Compound & Case & Theory & Remark & Initial-state O 1s binding energy relative to the average for oxygen in the defect-free film [eV] & Initial-state chemical shift of the O 1s XPS binding energy from the same atom's defect-free value [eV] \\
\hline
a-InGaZnO4 & O atom (bonded to 2 Ga and 1 Zn; 1.77 Å from the defect) at interstitial H (charge -1; as a hydroxyl; nearest metals Ga at 2.5 Å, Ga at 2.7 Å, In at 2.8 Å, Ga at 3.2 Å and Zn at 3.2 Å) & r²SCAN & not checked against measurements; a learned potential made the glass; it may ionize in a larger cell; metals trap two of the electrons, and in HSE06 such forms are almost never as stable as charge +1; includes a lasting rearrangement of the glass; without the cell's charged background, about 0.2 eV higher per unit of positive charge; with the core hole its sign may differ & 0.75 & 0.45 \\